Computed values

Formula & Space group & Method & Splitting of the top two valence bands [eV] \\
\hline
cubic Fr2PmAgBr6 & Fm-3m, cubic & r2SCAN+rVV10 & 0.00 \\
cubic MgHg3Te4 & P-43m, cubic & r2SCAN+rVV10 & 0.00 \\
RbPHSe3 & C2/m & r2SCAN+rVV10 & 0.23 \\
Y2Br2Cl & C2/m & r2SCAN+rVV10 & 0.18 \\